## orthorhombic SmPdGa (Pnma), (001) slab, Sm termination above Pd
r2SCAN results
WF: 3.05 eV

## Sm3InS6 (Pnnm), (110) surface, ending in S over In (out of In2S2) and S, from the bulk band edges
r2SCAN results
remark: 4f levels left out
electron affinity: 4.69 eV

## cubic polonium dioxide (Fm-3m), Zr_Po center, at the chemical potential limit most favorable to the defect
r²SCAN with HSE06 band edges results
remark: further charges may be stable
midgap formation energy: 0.57 eV

## Cu2CdGeTe2Se2 (C2), V on Cu's site, in the growth that favours it most
r²SCAN+rVV10 with HSE06 band edges results
remark: further charges may be stable
midgap formation energy: 1.81 eV

## hexagonal W7MoSe16 (P-6m2), Re_Mo center
r²SCAN+rVV10 with HSE06 band edges results
trap level Et − Ev (+/0): 1.01 eV
trap depth Ec − Et (+/0): 0.48 eV
trap level Et − Ev (0/−): 1.37 eV
trap depth Ec − Et (0/−): 0.11 eV

## monoclinic LiHBrCl (Cm)
r²SCAN+rVV10 results
rigid-layer exfoliation energy: 42.0 meV Å⁻²
bulk interlayer spacing: 6.06 Å
shortest distance between atoms in adjacent layers: 2.23 Å

## orthorhombic Sr2ZnS3 (Pnma), Zn_S center, multiplicity 4, Wyckoff letter c, fractional position 0.01, 0.25, 0.4
DD-RSH-CAM results
trap level Et − Ev (2+/+): 2.07 eV
trap depth Ec − Et (2+/+): 2.00 eV
trap level Et − Ev (+/0): 2.56 eV
trap depth Ec − Et (+/0): 1.51 eV
trap level Et − Ev (0/−): 3.30 eV
trap depth Ec − Et (0/−): 0.77 eV

## C (Fd-3m), Co migration by the interstitial mechanism, diamond-cubic, charge 0, unpaired electrons: 1
HSE06 results
migration barrier in all three dimensions: 0.52 eV

## rhombohedral KNdS2 (R-3m), K_Nd center
r²SCAN+rVV10 with HSE06 band edges results
remark: further charges may be stable
E_ZPL (electron capture, initial charge -1): 2.16 eV
Franck–Condon shift for electron capture at charge -1: 0.58 eV
mean phonon energy ħω for electron capture at q = -1: 23 meV
HR factor S, lower limit (e⁻ capture, charge state -1): 25.3
classical activation energy for non-radiative electron capture by a centre of charge -1: 1.07 eV
photoluminescence peak energy for radiative recombination of a conduction-band electron with the defect in charge state -1: 1.58 eV

## wurtzite ZnO (P63mc), Ag on Zn's site next to N on O's site
HSE06 results
metastable trap level Et − Ev (2+/+): 1.29 eV
metastable trap depth Ec − Et (2+/+): 1.24 eV
metastable trap level Et − Ev (+/0): 0.62 eV
metastable trap depth Ec − Et (+/0): 1.92 eV

## alpha-alumina (R-3c), H_i–La_Al complex
HSE06 results
M_tot (q = +2): 1 μ_B
M_tot (q = +1): 0 μ_B
M_tot (q = -1): 0 μ_B

## L10 PtZn (P4/mmm), (101) surface, ending in PtZn over PtZn
r2SCAN results
scalar surface stress ½ Tr f (positive if tensile): 3.2 N/m